PET-OMat-S (machine-learned potential) run on zinc-blende ZnS (F-43m) finished: energy relative to the P63mc (form 1) phase = -0.23 meV/atom